Within HSE06 on r2SCAN geometries, an O atom (bonded to 2 In and 1 Ga; 3.94 Å from the defect) at an O vacancy (charge +2; the missing O was bonded to 4 In; nearest metals In at 2.2 Å, In at 2.4 Å, In at 2.7 Å, In at 2.8 Å and In at 3.5 Å) in amorphous In-Ga-Zn oxide (In:Ga:Zn = 10:1:1) (remark: such values missed their lab check; a learned potential made the glass) is found to have a nuclear quadrupole coupling constant C_Q of ¹⁷O of 5.61 MHz.

Within hybrid DFT (HSE06), Re on Cd's site in wurtzite CdS in P63mc is found to have a zero-phonon transition energy for electron capture by the q = +2 defect of 1.26 eV, a lattice reorganization energy λ (e⁻ capture, initial q = +2) of 0.29 eV, an average phonon energy for electron capture in charge state +2 of 33 meV, a lower-bound Huang-Rhys factor for capture of an electron by the defect with charge +2 of 8.8, a classical barrier for nonradiative electron capture in the +2 charge state of 0.83 eV and a peak photon energy emitted if electron capture by the +2 charge state is radiative of 0.97 eV.

The band of the symmetric Si-C stretch of CH3 bonded to Si (one mode per cell) at the reacting site after the step SiMe3Cl → SiMe3* + Cl* on m-HfO2(-111) surface without adsorbates (cell area 1.3 nm²) was studied in rev-vdW-DF2 (remark: such values missed their lab check in r2SCAN+rVV10; the product may have lower forms), where its ν̃_harm equals 602 1/cm.

A B–Be defect pair (BGa–BeGa) in hexagonal GaN (total magnetization (μB): 1 for q = 0, 0 for q = -1) was studied in HISS (remark: the pair isn't bound at some charges), where its configuration coordinate displacement ΔQ for the 0/-1 transition equals 2.68 amu^½ Å and its largest single-atom relaxation between charge states 0 and -1 equals 0.46 Å.

An O atom (bonded to 3 Si at 1.76 to 1.86 Å; 3.6 Å from the defect's centre; 3.5 Å into the amorphous SiO2 from the interface) at an O vacancy (charge +2; 2.0 Å into the amorphous SiO2 from the interface) in a stack of SiO2 on 4H-SiC(11-20) was studied in HSE06 ΔSCF (remark: atoms' shifts narrowly missed their lab check; one small model of the interface; atoms move off their sites), where its ΔEB(O 1s) referenced to the average line position inside the a-SiO2 layer without the defect equals 2.91 eV.

A Li–N defect pair (LiGa–NO) in monoclinic Ga2O3 (charge +3, at a 4-fold site of Ga and a 3-fold site of O, C1 symmetry, local vibrational mode: the highest of 3, mainly a stretch of O-N) was studied in DFT (r2SCAN) (remark: its lab check passed, but had no case like this), where its ν_harm(¹⁵N) − ν_harm(¹⁴N) for isotopic substitution of the defect N equals -26.6 1/cm and its ¹⁶O → ¹⁸O isotope shift of the harmonic frequency for an O atom 1.23 Å from the defect N atom equals -32.4 1/cm.

Within rev-vdW-DF2, the band of the Si-O stretch of O bonded to Ru and Si (one mode per cell) at the reacting site after the step O-H* + RuCpEt(CO)2 → O-Ru(C5H5)(CO)2* + C2H6 on (101) surface of α-cristobalite SiO2 with 4.9 Q³ silanols/nm² (cell area 1.6 nm²) (remark: such values missed their lab check in r2SCAN+rVV10; the product may have lower forms) is found to have a ν̃_harm of 964 1/cm.

Within CCSD(T)//ωB97X-D3(BJ), the gas-phase DEA channel BCl3(thf) + e⁻ → BCl3⁻ + THF (thf: tetrahydrofuran) (remark: not checked against measurements) is found to have a thermodynamic energy threshold E_thr at 0 K of 0.30 eV.

the reaction of RuF5 with Si2H6 to form Ru(SiH3)F4 and SiH3F in the gas phase was studied in ωB97X-D3(BJ) (remark: spin-contaminated; a species has a lower, rearranged form; a species is a high-lying doublet, not what would really form), where its ΔSr(T = 298 K, P = 1 bar) equals 6.1 J/(mol K).

He migration by the interstitial mechanism in TiAl3 in I4/mmm (in the fastest direction, within the (001) plane, under 1 bar of He, as if the solution stayed dilute and no compound formed) was studied in r2SCAN + harmonic transition-state theory (remark: not checked against measurements), where its log10 P (permeability in atoms/m/s, T = 100 °C) equals -40.5, its log10 P (permeability in atoms/m/s, T = 400 °C) equals -14.8 and its log10 P (permeability in atoms/m/s, T = 800 °C) equals -2.8.

W replacing Co at the Σ5 (310) symmetric tilt boundary about [001] in fluorite-structured CoSi2 (solute on the Co site 0.2 Å away from the interface plane, boundary area of 0.89 nm² per solute atom) was studied in DFT (r2SCAN) (remark: not checked against measurements; a lower, rearranged form isn't counted), where its segregation energy from its most stable form, off the lattice sites beside an empty Co site, in bulk CoSi2 (negative if bound) equals -1.86 eV.

Sb incorporated on the N sublattice (SbN) in wurtzite AlN in P6_3mc (charge -1, spin 1/2, about Cs symmetry, nucleus: Al with 4 N at 1.90 to 1.94 Å, 3.24 Å from the atom with the most spin) was studied in DD-PBE0 on HSE06 geometries, where its e²qQ/h of ²⁷Al equals 4.60 MHz and its Voronoi atomic spin population ρ equals 0.010 electrons.

Within r2SCAN ΔSCF on r2SCAN+rVV10 geometries, a surface Zr atom (bonded to 6 O, and to Br of the adsorbate; 1.6 Å below the adsorbate-free surface's top heavy atom) beside intact adsorbed HBr on monoclinic ZrO2(-111) hydroxylated to 4.5 bridged OH groups/nm² (surface coverage 0.75 nm⁻²) (remark: its lab check passed, but had no case like this; at best metastable, as a reacted form is lower; less sure for a transition metal in a compound) is found to have a Zr 3d5/2 chemical shift referenced to the substrate's own Zr 3d5/2 line of -0.22 eV, a Zr 3d5/2 initial-state shift vs. the substrate line of -0.31 eV and a final-state term of ΔEB(Zr 3d5/2) relative to the substrate peak of 0.09 eV.

Within rev-vdW-DF2, AlHI adsorbed on Al/Cu-terminated η2-CuAl(001) (axes b < c < a) is found to have a net charge of the adsorbed species by Bader analysis of -0.67 e, a ΔΦ (after minus before adsorption) at one adsorbate per 1.23 nm² of 0.15 eV and a largest harmonic frequency of the adsorbed species of 1328 1/cm.

Within HISS, interstitial Cu near the interface of amorphous HfO2 on amorphous InGaZn4O7 (1.7 Å into the amorphous InGaZn4O7 from interface 2, bonded to 4 O at charge +3, bonded to 3 O + 2 Zn at charge +1) (remark: one site in one model; the glass itself may hold the carrier; includes a wider rearrangement of the stack; the defect moves or rebonds away from this site; its depth differs with its charge) is found to have an ε(+2/+1) − E_VBM, a-InGaZn4O7 of 2.97 eV.

Cu incorporated on the Mg sublattice (CuMg) in MgO in Fm-3m (charge 0, spin 1/2, about D4h symmetry, nucleus: Cu with 6 O at 2.03 to 2.16 Å, part of the defect and with the most spin) was studied in r2SCAN on HSE06 geometries (remark: transition-metal guests' couplings missed their lab check; the orbital term is left out, and may be large), where its anisotropic part (A∥ − A_iso)/2 of the ⁶³Cu hyperfine interaction equals 270 MHz.